DFT results

[HSE06 on r2SCAN+rVV10 geometries] (010)-oriented 180° domain boundary in polar orthorhombic Zr₀.₈₇₅Ti₀.₁₂₅O₂, space group Pca2_1, tetragonal order parameter not reversed, polar layers in phase, one randomly generated arrangement with 216 sites (remark: not checked against measurements; the walls aren't all flat): DW energy = 151 mJ/m²
[PBE0-D3(BJ)//ωB97X-D3(BJ)] formation of the SF₃⁺/Cl⁻ ion pair in electron collisions with free SF₃Cl molecules (remark: not checked against measurements): thermochemical onset at 0 K = 7.27 eV
[HSE06 on r2SCAN+rVV10 geometries] freestanding (111)-oriented monoclinic Hf₀.₅Zr₀.₅O₂ (P21/c) thin film with a thickness of 2 cation layers, alternating planes of hafnium and zirconium, lateral lattice allowed to relax, areas as originally cut, pristine surfaces (remark: not checked against measurements; the film left that phase as it relaxed, and what it became depends on the search): slab energy in excess of the bulk crystal divided by the total area of both surfaces = 0.854 J/m², excess energy over the monoclinic bulk crystal (space group P21/c) = 652.8 meV per cation, absolute electrostatic potential energy difference between the vacuum regions on either side of the slab = 0.00 eV
[ωB97M-V/SMD//B3LYP-D4] solution-phase reaction H₂O + Si(GeH₃)₃(SiH₂OH) → SiH₂(OH)₂ + SiH(GeH₃)₃ (solvent: water), un-ionized molecules at 1 M in pure water, without explicit solvation (remark: checked against only a few measurements): free-energy change ΔG from reactants to products at 25 °C = -103.3 kJ mol⁻¹, electronic energy change of the reaction = -84.7 kJ mol⁻¹
[GGA-PBEsol] tetragonal (P42/nmc) phase of ZrO₂ doped with Be on 3.12% of cation sites, with 1.56% of the O sites vacant for charge compensation, film constrained in plane to the (001) net of the polar phase, biaxially strained by -2%, own lowest-energy orientation, alloy modeled by one Zr₃₁BeO₆₃ SQS (remark: not checked against measurements): mean high-frequency relative permittivity = 5.50
[DLPNO-CCSD(T)/CBS//B3LYP-D4 plus ωB97M-V/SMD solvation with no outer waters and a literature proton hydration energy] the aqueous equilibrium [Si(C6H6O7)(OH)2(H2O)] ⇌ [Si(C6H6O7)(OH)3]⁻ + H⁺, ligand, in any protonation state: citrate (remark: the same calculation in ωB97M-V/SMD missed its lab check; the method's mean absolute error on like measurements is 4.4 log units): −log K_a at 25 °C = 0.1
[ωB97M-V//ωB97X-D3(BJ)] gas-phase EI fragmentation pathway CrBr₄ + e⁻ → CrBr₃ + Br⁺ + 2e⁻ (remark: not checked against measurements; unsure, as CCSD(T) disagrees): thermochemical onset at 0 K = 13.31 eV
[r2SCAN+rVV10] single Co adatom on Ru(0001) covered by one pseudomorphic Au layer (remark: not checked against measurements; the added element's arrangement is assumed): lowest-barrier direction's hop activation energy = 0.081 eV
[B2GP-PLYP-D3(BJ)//ωB97X-D3(BJ)] gas-phase dissociative electron attachment e⁻ + WF6(NMe3) → WF5(NMe3)⁻ + F (remark: not checked against measurements): thermochemical onset at 0 K = 2.11 eV
[PBEsol ΔSCF on r2SCAN+rVV10 geometries] bare GaAs(110), surface As atom (bonded to 3 Ga, and to Mo of the adsorbate; 0.3 Å below the adsorbate-free surface's top heavy atom) beside intact adsorbed MoO2Cl2, coverage 0.74 per nm² (remark: its lab check passed, but had no case like this; its calibration, in a metal, may not carry over): As 3d5/2 XPS peak position on a binding-energy scale zeroed at the adsorbate-free surface's vacuum level and calibrated with one measured line = 46.00 eV
[transition-state theory on rev-vdW-DF2//r2SCAN+rVV10] Si(111) with one H on each top Si atom, etch step (*Si)3SiH + H2O(g) → (*Si)2SiH(OH) + *SiH (H2O breaking the Si-Si back bond), surface unit cell of 1.15 nm² (remark: r2SCAN+rVV10 missed its lab check on barriers): base-10 logarithm of the forward rate per unoccupied site in s⁻¹, from the gas at 1 Torr, 25 °C = -24.1, base-10 logarithm of the forward rate per unoccupied site in s⁻¹, from the gas at 1 Torr, 250 °C = -12.7, base-10 logarithm of the forward rate per unoccupied site in s⁻¹, from the gas at 1 Torr, 600 °C = -6.5
[HSE06 ΔSCF on r2SCAN geometries] cubic Y2O3 (space group Ia-3), F on O's site, charge -1, atom: Y with 5 O at 2.25 to 2.35 Å and 1 F at 2.32 Å, 2.2 Å from the defect (remark: such values missed their lab check, which had only other elements): Y 3d core-level shift relative to the same site in the perfect crystal = -0.58 eV, Y 3d binding energy minus its site-averaged value in the defect-free lattice = -0.60 eV
[DD-PBE0] fluorine interstitial defect in amorphous In-Ga-Zn oxide of metal composition In:Ga:Zn = 1:3:2, site-averaged, Fermi level at the conduction band minimum (n-type limit), ½F₂ reference (remark: a learned potential made the glass; not checked against measurements): E^f (q = -1) = -3.95 eV
[r²SCAN] a-InGaZnO₄ (low density, 5.53 g/cc), Zn atom (bonded to 4 O; to 5 O without the defect; 3.61 Å from the defect) at interstitial H (charge -1; as a hydroxyl; nearest metals Ga at 2.4 Å, In at 2.6 Å, In at 2.8 Å, Ga at 2.8 Å and In at 2.8 Å) (remark: not checked against measurements; a learned potential made the glass; the structure isn't a minimum in HSE06; metals trap two of the electrons, and in HSE06 such forms are almost never as stable as charge +1; includes a lasting rearrangement of the glass; without the cell's charged background, about 0.2 eV higher per unit of positive charge; with the core hole its sign may differ): initial-state Zn 1s core-level binding energy shift relative to the Zn average in the defect-free film = -0.38 eV, initial-state Zn 1s core-level binding energy shift relative to the same atom in the defect-free structure = 0.00 eV
[r2SCAN+rVV10] pseudomorphic tungsten on rhodium (110), 1 ML coverage (remark: the slab's magnetism may be an artefact): surface work function = 4.24 eV, nearest-neighbor distance from the first layer to substrate Rh = 2.55 Å, net Bader charge per atom of the first layer = 0.62 e, top-layer spin magnetic moment per atom (Hirshfeld, absolute value) = 0.00 μB, ε_d − E_F (top layer) = -0.24 eV
[r²SCAN] P42/nmc ZrO₂ containing 1.56% uncompensated V_O per O site, constrained to polar-phase (111) (ε_biaxial = -2%), own most stable orientation, Zr₃₂O₆₃ per cell (remark: not checked against measurements): shortest pseudocubic lattice parameter = 5.078 Å, intermediate pseudocubic lattice constant = 5.079 Å, max(a_pc, b_pc, c_pc) = 5.242 Å
[PBEsol ΔSCF on r2SCAN+rVV10 geometries] Al₂O₃ (amorphous, bare surface), surface Al atom (bonded to 3 O, and to Cl of the adsorbate; 0.1 Å below the adsorbate-free surface's top heavy atom) beside reacted HCl (split into Cl (on Al) and H (on O)), adsorbed at a surface density of 0.90 × 10¹⁴ per cm² (remark: its lab check passed, but had no case like this; one small patch, and a learned potential made the glass; its calibration, in a metal, may not carry over; other products may be lower): Al 2p3/2 XPS peak position on a binding-energy scale zeroed at the adsorbate-free surface's vacuum level and calibrated with one measured line = 79.74 eV
[r2SCAN+rVV10] TiO₂ (rutile), (111) film, in-plane lattice fixed 50% of the way from stress-free to that of RhO₂, C2/m structure (remark: not checked against measurements; its symmetry isn't settled): strain energy relative to the unstrained cell = 6.3 meV per formula unit, mean in-plane stress (positive for tension) = -2.3 GPa, in-plane strain ε_∥ applied via the basal lattice parameter (> 0 for tension) = -1.22 %, in-plane strain ε_c imposed through lattice constant c (tensile > 0) = 2.28 %
[RPBE] Sn2/W(110), lowest-energy structure found, unreacted with the surface (remark: the same calculation in r2SCAN+rVV10 missed its lab check): energy per atom to break the cluster up completely into isolated adatoms on the surface = 0.10 eV, detachment energy of one atom to an isolated adatom = 0.20 eV, average binding energy per atom of the supported cluster, free-atom reference (positive = bound) = 3.99 eV
[ωB97M-V/C-PCM//B3LYP-D4] silicon nitride wet-etch step in which H2O cleaves the Si-N bond of the model cluster Si(NHSiH₃)(NH₂)₂-NHSiH₃ in aqueous solution, 3 additional explicit water molecules, pure water, associative mechanism (remark: this method missed its lab check; ωB97M-V's Si-N barriers are far below those from measured etch rates): activation free energy at 25 °C (largest rise from the reactants or any earlier minimum) = 84.6 kJ mol⁻¹, common logarithm of the transition-state theory (TST) rate per bond per second in pure water at 25 °C = -2.0
[rev-vdW-DF2] bare (101)-oriented anatase TiO₂ substrate, ordered monolayer of the phosphonic acid C12H27O3P (R-PO(OH)2 → RPO3H* + H*, R = dodecyl, H* on a surface anion), 3.45 × 10¹⁴ molecules/cm², 2 per cell (remark: this kind of calculation missed its lab check; such tilts were far too large): tail tilt ⟨θ⟩ from the surface normal = 53 °
[HISS] diamond-cubic Ge (space group Fd-3m), Cu on Ge's site, net spin 1 μB at charge -2 and 0 μB at charge -3: mass-weighted displacement ΔQ between charge states -2 and -3 = 2.41 amu^½ Å, largest atomic displacement between the -2 and -3 charge states = 0.09 Å
[B2GP-PLYP-D3(BJ)//ωB97X-D3(BJ)] the gas-phase dissociative electron attachment e⁻ + MgCl(NH2) → MgCl + NH2⁻ (remark: not checked against measurements): thermochemical onset at 0 K = 2.84 eV
[PBE0-D3(BJ)//ωB97X-D3(BJ)] gas-phase EI fragmentation pathway WBr₆ + e⁻ → WBr₅ + Br⁺ + 2e⁻ (remark: not checked against measurements; includes a large, rough spin-orbit shift): thermochemical onset at 0 K = 13.20 eV
[RPBE//rev-vdW-DF2] the reaction Ir(Me-amd)* + O* → Ir(CH3NC(CH3)NCH2)* + OH* on Ir(111), Me-amd: N,N'-dimethylacetamidinate: activation energy E_a (reference: reactants adsorbed separately) = 1.48 eV
[RPBE//rev-vdW-DF2] ZrAl₃ (zirconium trialuminide) (space group I4/mmm, No. 139), (101) surface plane, outer planes as cut: Zr/Al/Al/Al at depths of 0.0/0.5/1.0/1.5 Å, axes: 4.0 × 4.0 × 17.3 Å (remark: not checked against measurements): surface energy (at mid-range chemical potentials) = 1.89 J/m²
[r2SCAN+rVV10] H₂S on the (100)-(2×1) face of diamond with one H per dimer atom, associative (non-dissociative) adsorption at 0.99 nm⁻²: adsorbate charge state from Bader charge analysis (net charge, electron gain negative) = -0.01 e, adsorption-induced vacuum level shift = -0.03 eV
[HSE06 on r2SCAN+rVV10 geometries] wurtzite Al₀.₈₃Sc₀.₁₇N with 33.3% Ga on the cation sublattice, zero pressure, single Al₂₄Ga₁₆Sc₈N₄₈ SQS realization, uniform (no nucleation or domain walls) switching through the layered hexagonal structure: calculated bandgap (at the transition state) = 3.54 eV
[r2SCAN+rVV10] polar orthorhombic HfO₂ (space group Pca2₁), single-domain (011) epitaxial film at -3% in-plane biaxial strain, 1 ∥ long axis, 3 ∥ polarization defined relative to the fluorite phase (remark: not checked against measurements): out-of-plane d33,f of a substrate-clamped film = -0.36 pm/V
[rev-vdW-DF2] CH₃O-covered Si-terminated Mo₃Si(110), 1.35 nm² surface supercell (remark: not checked against measurements): coverage-dependent average formation energy per adsorbate, θ = 0.7 nm⁻², relative to CH₄, H₂O and H₂ in the gas phase = 0.21 eV, coverage-dependent average formation energy per adsorbate, θ = 3.0 nm⁻², relative to CH₄, H₂O and H₂ in the gas phase = 0.23 eV, coverage-dependent average formation energy per adsorbate, θ = 5.9 nm⁻², relative to CH₄, H₂O and H₂ in the gas phase = 0.22 eV, coverage-dependent average formation energy per adsorbate, θ = 7.4 nm⁻², relative to CH₄, H₂O and H₂ in the gas phase = 0.23 eV, coverage-dependent average formation energy per adsorbate, θ = 8.9 nm⁻², relative to CH₄, H₂O and H₂ in the gas phase = 0.36 eV, coverage-dependent average formation energy per adsorbate, θ = 9.6 nm⁻², relative to CH₄, H₂O and H₂ in the gas phase = 0.47 eV
[HSE] N on O's site in amorphous Ga-Zn oxide (Ga:Zn = 1:5), mean over 3 sites with 1 Ga + 2 Zn around the replaced O (remark: a learned potential made the glass; not checked against measurements, and a related check on crystals missed; a single hole may be bound too weakly): defect correlation energy U_eff = 0.26 eV
[r2SCAN-D4//ωB97X-D3(BJ)] gas-phase reaction Al(CH3CH(CH3)O)(CH3)2 + cyclo[CH2SiH2CH2SiH2] → Al(CH2SiH2CH2SiH2OCH(CH3)2)(CH3)2, second reactant: a molecular model of a carbosilane ring of two Si; surface modeled: a low-k organosilicate (remark: not checked against measurements; another of the model's groups binds in the highest saddle, which may lie too low): activation enthalpy at 298 K relative to the separated reactants on the singlet surface = -11.1 kJ mol⁻¹